Simulation summary

- gas-phase dissociation SiMe2Ph → SiMe2 + Ph: CCSD(T)//ωB97X-D3(BJ) (remark: not checked against measurements) bond dissociation energy at 0 K 3.19 eV